DFT results

1. Y2CI2 (space group R-3m), nanosheet, 1 layer thick: r2SCAN+D3(BJ) EA 4.5 eV